Formula, Symmetry, Case, Method, Remark, Result, experiment
Ti-Ta compound TiTa5, P21/m, -, r²SCAN, -, electronic density of states near the Fermi level (within about 0.4 eV) 1.365 states/eV per atom, -
Ba5Sr2Ca5, C2/m, "neutral Ca-on-Ba antisite (next to 2 Ba, 8 Ca and 4 Sr), 36-atom cell, from the pure elements", GGA-PBEsol, -, formation energy 0.1 eV, -
Nb5Mo4Al, P4/mmm, "(110) surface, 4.6 Å film", r²SCAN, -, work function φ 4.5 eV, -
Co-Cu-Al compound CoCu2Al4, Cm, "(010) face, 4.1-Å-thick slab", DFT-LDA, -, electronic density of states near the Fermi level (within about 0.2 eV) 0.577 states/eV per atom; largest local magnetic moment (spin contribution) 1.308 Bohr magnetons, -
SiTe, Cmc21, "Sn substituting for Si, 1 in 24", HSE06+D3(BJ), -, computed maximum gap around the Fermi energy 1.265 eV; computed HOMO-LUMO gap 1.265 eV, "undoped SiTe (amorphous): optical gap = 1.24 eV (mobility edge to mobility edge transition, pump-probe reflectivity)"
ordered Cs1.5Rb0.5NaAs, P3m1, -, r²SCAN, -, formation energy -0.5 eV per atom, -
rubidium palladium hydride (Rb2PdH4), P42/mnm, "(100) face, 5.8-Å-thick slab", BEEF-vdW, doubtful: it includes the strain energy of another functional's geometry, specific surface energy 0.2 J m⁻², -
Pt3Si, C2/m, "(110) surface, 4.5 Å film", HSE, -, electronic density of states near the Fermi level (within about 0.2 eV) 0.346 states/eV per atom, -
hafnium tantalum aluminum carbide (Hf3TaAl2C2), P3m1, "Sc_{Hf} (site 2 of 3), 1/12 substitution", DFT-LDA, -, electronic density of states near the Fermi level (within about 0.4 eV) 0.366 states/eV per atom, -
RuGeSi, P4/nmm, -, HISS+SOC, -, electronic density of states near the Fermi level (within about 0.2 eV) 0.143 states/eV per atom, -
La-Sc-Ni-Ga compound LaScNi2Ga2, P-3m1, "(10-10) face, 11.0-Å-thick slab", GGA-PBEsol, -, work function φ 4.4 eV, -
LaIrRhO6, P312, -, r²SCAN, not the ground state, volumetric mass density 7.224 g/cc; mean nearest-neighbor separation 2.019 Å; unit-cell edge length a 5.235 Å; unit-cell parameter c 5.133 Å; Rh–neighbour distance averaged over the 6 closest atoms 1.997 Å, -
La-Pd-Ga compound LaPdGa, P-62m, "In_{Pd} (next to 3 Ga and 6 La), x_In = 11.1%", r²SCAN, -, electronic density of states near the Fermi level (within about 0.4 eV) 0.578 states/eV per atom, -
ordered ZrNBr0.25Cl0.25I0.5, Fmm2, -, DFT-LDA, doubtful, orientationally averaged effective hole mass (harmonic average) 0.427 m_e, -
ordered IrAsTe0.5Se0.5, P21, -, r²SCAN, -, computed energy band gap 1.2 eV, -
Hf2N (dihafnium nitride), Pnnm, -, GGA-PBEsol, -, atomic volume 15 Å³ per atom, -
Sr-Ag-In compound Sr2Ag2In, C2/c, "(100) face, 10.2-Å-thick slab", GGA-PBEsol, -, specific surface energy 0.6 J m⁻², -
RuB, P-6m2, "(11-20) surface, 8.5 Å film", GGA-PBEsol, -, work function φ 4.4 eV, -
Fr2ThI6, P-3m1, -, HISS, -, computed energy band gap 4.4 eV, -
Hg2Ag3CuSi2S8, P1, -, r2SCANh, -, computed energy band gap 1.5 eV, -
delta-tungsten mononitride, P-6m2, "Bi_{W}, 1/18 substitution", HSE, -, substitution energy E_sub 3.1 eV, -
titanium niobium antimonide (Ti5NbSb2), P-4m2, -, GGA-PBEsol, -, atomic volume 17 Å³ per atom, -
Sr2Pd5P2, P4/mmm, "neutral Sr vacancy (16-fold site), 36-atom cell", GGA-PBEsol, -, electronic density of states near the Fermi level (within about 0.4 eV) 0.431 states/eV per atom, -
Nb-Rh-Ni-Al compound NbRhNi8Al2, P4/mmm, -, SG4, -, electronic density of states near the Fermi level (within about 0.4 eV) 0.917 states/eV per atom, -